Crystal; Space group; System; Method; Result
2H-MoSe2; P63/mmc; Hf on Mo's site; DD-RSH-CAM; "d_NN(Hf–Se) at q = 0 2.60 Å; off-center distance of the Hf dopant, charge state 0 0.02 Å; d_NN(Hf–Se) at q = -1 2.60 Å; off-center distance of the Hf dopant, charge state -1 0.02 Å; d_NN(Hf–Se) at q = -2 2.60 Å; off-center distance of the Hf dopant, charge state -2 0.00 Å"
arsenic selenide (As₂Se₃); #12; Hf dopant on an As site (Hf_As), Wyckoff position 4i, 6-fold coordinated by Se, average bond length 2.68 Å; HSE06; "d_NN(Hf–Se) at q = +1 2.61 Å; off-center distance of the Hf dopant, charge state +1 0.13 Å; d_NN(Hf–Se) at q = -1 2.59 Å; off-center distance of the Hf dopant, charge state -1 0.14 Å"